Computed values

According to DFT-PBEsol, Ta$_4$Mo$_3$ (I4/mmm) has a bulk elastic modulus of 239 GPa.
At the AM05 level, CaZn$_2$S$_2$Te (P3m1) shows a calculated minimum direct band gap of 0.507 eV.
According to DFT-PBEsol, B2AsSb (R3m) (on the lattice of B2PSb) has a lowest q = 0 optical phonon frequency ν$_{opt}$ (minus sign if imaginary) of 79.05 cm-1.
According to DFT-PBEsol, Fe$_3$Si (triiron silicide) (Fm$\bar{3}$m) (-1.6% axial strain in the [001] direction) has a magnetic moment per atom of 1.17 Bohr magnetons per atom. When unstrained Fe3Si (D0_3, Fm-3m) is measured, the saturation moment per atom is 1.15 μB (polycrystal, 300 K, MPMS magnetometry).